DFT results

electron-induced ion-pair dissociation of gaseous RuI(CO)3 into CO⁺ and RuI(CO)2⁻
functional: r2SCAN-D4//ωB97X-D3(BJ)
remark: not checked against measurements
thermochemical threshold at 0 K: 12.51 eV

wurtzite GaN in P63mc, arsenic–vacancy complex (As_N–V_N), minimum-energy configuration at every charge state
functional: DD-r2SCAN
remark: not checked against measurements
lowest principal elastic dipole moment at charge -1 and EF = Ev (positive sign: defect expands the lattice): 8.6 eV
middle of the three eigenvalues of the elastic dipole P, charge state q = -1, Fermi level pinned at the VBM, P > 0 for expansion: 16.0 eV
largest principal value of the elastic dipole tensor in charge state -1 with the Fermi level at the VBM (positive for lattice expansion): 34.5 eV

cubic Ir in Fm-3m, interstitial helium atom at the 1/2⟨110⟩ edge dislocation, dislocation with b = 1/2⟨110⟩ lying along ⟨112⟩ in the (111) slip plane, defect–image distance 9.4 Å along the line
functional: RPBE on PBEsol geometries
remark: the same calculation in r2SCAN missed its lab check in other metals
Eb to the dislocation, positive if attractive: 3.17 eV

adsorption structure of NH3 on bare, non-hydroxylated m-ZrO2(-111), associative (non-dissociative) adsorption at 0.75 nm⁻²
functional: RPA+rSE@PBEsol//r2SCAN+rVV10
remark: not checked against measurements
adsorbate binding energy Eb (more negative = stronger binding): -1.33 eV

gas-phase BFCl2 fragmenting into BFCl and atomic chlorine
functional: CCSD(T)//ωB97X-D3(BJ)
remark: not checked against measurements
bond dissociation energy at 0 K: 5.13 eV

[Ga(C6H5O2)(H2O)4]2+ in water, octahedral, singlet, ligand bound by 1 phenolic O and 1 phenolic OH, protonated at coordinated phenolic O; ligand, in any protonation state: catecholate
functional: ωB97M-V/SMD//B3LYP-D4 with no outer waters
q_IAO(Ga): 1.39 e
intrinsic atomic orbital charge on the catecholate ligand: -0.38 e
average IAO charge per water ligand: 0.25 e
partial charge on the most positive H atom from intrinsic atomic orbital analysis: 0.458 e

second intermediate in the aqueous cleavage of the Si-Si bond of Si(OSiH3)3-SiH3 (a cluster model of silicon under its native oxide) by F⁻, 3 further explicit waters, etchant at 1 mol/L, associative path; at this point: with the bond broken and a new group on the center
functional: B3LYP-D4/C-PCM
interatomic distance r(Si-Si) for the bond to the departing group: 4.106 angstrom
silicon–fluorine distance in the new bond: 1.607 angstrom
∠(new ligand–central atom–leaving group): 168 °

monoclinic HfO2, substitutional phosphorus impurity at the hafnium site (P_Hf), spin magnetic moments of 1 and 0 μB in charge states 0 and -1, respectively
functional: DD-r2SCAN
remark: one charge is never the lowest (negative U); such values missed their lab check
photon energy of vertical emission on electron capture at charge 0, if radiative: 1.88 eV
vertical optical ionization energy, electron to the conduction band, initial charge state -1: 4.68 eV

In/Nb co-substituted Pca2₁ ZrO2 (In on 12.5% of cation sites, Nb on 12.5% of cation sites), fully relaxed, one Zr24In4Nb4O64 special quasirandom structure (SQS), single-domain, x_1 along the long axis and x_3 along P, with P referenced to fluorite
functional: DFT (LDA)
remark: not checked against measurements
e33 piezoelectric coefficient: -1.94 C/m²
e31 piezoelectric coefficient: -1.99 C/m²
e32 piezoelectric coefficient: -1.82 C/m²
e15 piezoelectric coefficient: -0.28 C/m²
e24 piezoelectric coefficient: 0.78 C/m²

bare tungsten(110), HfCl4 adsorbed on a full inhibitor layer of tris(dimethylamino)(methyl)silane (bound by SiMe(NMe2)3 → SiC5H15N2* + C2H6N*; 1.3 per nm²), less one molecule per cell,, 1.48 nm² supercell, gas pressure 10 Pa
functional: transition-state theory on optB88-vdW//r2SCAN+rVV10
remark: not checked against measurements; with estimated vibrations
log10 of the equilibrium fractional coverage by the intact molecule at 250 °C, ignoring reactions: 0.0

AlH(CH3)Cl(ads) on RhAl(110) with Al/Rh termination
functional: RPBE//rev-vdW-DF2
remark: the same calculation in rev-vdW-DF2 missed its lab check on binding energies
Gibbs adsorption energy within the harmonic approximation at 200 °C and 10 Pa: -0.57 eV
Gibbs adsorption energy within the harmonic approximation at 300 °C and 10 Pa: -0.30 eV
Gibbs adsorption energy within the harmonic approximation at 400 °C and 10 Pa: -0.05 eV

cubic NiAl in Pm-3m, hydrogen interstitial defect (H_i), at 1 bar H2, assuming no compound formation
functional: PBEsol on rescaled r2SCAN geometries
remark: not checked against measurements
log10 of the equilibrium concentration of dissolved H in atoms per host atom at 100 °C: -10.5
log10 of the equilibrium concentration of dissolved H in atoms per host atom at 400 °C: -7.2
log10 of the equilibrium concentration of dissolved H in atoms per host atom at 800 °C: -5.7

SiH4* dissociation to SiH3* + H* on Si/Rh(111) with 9.9 Si atoms/nm², A = 1.01 nm²
functional: optB88-vdW//rev-vdW-DF2
remark: not checked against measurements
reaction energy relative to isolated adsorbed species, without coadsorbate interactions: -0.96 eV

HfSiO4 in I41/amd, vacancy of O, in its lowest form at each charge
functional: hybrid DFT (HSE06)
remark: the spin is unsure; not checked against measurements
lowest principal elastic dipole moment at charge -2 and EF = Ev (positive sign: defect expands the lattice): -0.6 eV
middle of the three eigenvalues of the elastic dipole P, charge state q = -2, Fermi level pinned at the VBM, P > 0 for expansion: 1.3 eV
largest principal value of the elastic dipole tensor in charge state -2 with the Fermi level at the VBM (positive for lattice expansion): 8.3 eV

MoF6* + SiCl3* → MoF5* + SiCl3F* on tetragonal MoSi2(112) (Si termination)
functional: harmonic transition-state theory on r2SCAN+rVV10//rev-vdW-DF2
remark: the same calculation in rev-vdW-DF2 missed its lab check on barriers; the path may rise further; only an estimate, as no saddle converged; further bonds break past the saddle
log10 of the forward reaction rate per site in s⁻¹ at unit coverages and 200 °C: 5.3
log10 of the forward reaction rate per site in s⁻¹ at unit coverages and 300 °C: 6.3
log10 of the forward reaction rate per site in s⁻¹ at unit coverages and 400 °C: 7.0
base-10 logarithm of the per-site reverse rate constant in s⁻¹ at 300 °C and unit coverages: 5.8

Sc on the Al site at the 180° domain boundary on the (10-10) plane in wurtzite AlN, zigzag IDB* wall, defect charge q = 0, A_wall = 185 Å² per defect
functional: r2SCAN+rVV10
remark: not checked against measurements
binding energy of the defect to the domain wall, positive for attraction: 0.087 eV
abs(E_domain 1 − E_domain 2) of the defect: 0.000 eV